DFT-r2SCAN gives trigonal MgCa2Se3 (P-3m1) (on the lattice of Ca2MgS3) a static dielectric constant of 10.